Simulation summary

DFT-r2SCAN predicts that RuCo4Rh4 in Cm (remark: doubtful: it includes the strain energy of another functional's geometry) has an energy of mixing from RuRh8 and RuCo8 in the I4/mmm structure of 80.57 meV/atom.